First-principles data

one-shot HSE06 on r2SCAN+rVV10 orbitals and geometries gives a free-standing (001) film of 2 cation layers cut from tetragonal (P42/nmc) HfO2 (indexed on a 3.6 × 3.6 × 5.2 Å cell, with 2 × (O replaced by 2 F) on each face per 25 Å² cell) (remark: not checked against measurements; the film left that phase as it relaxed, and what it became depends on the search) a surface excess energy per unit area, averaged over the top and bottom surfaces and referenced to the crystal and free HF and H2O at 0 K of -1.386 J/m^2 and an E_form referenced to monoclinic P21/c bulk and free molecular HF and H2O at 0 K of -944.0 meV per cation.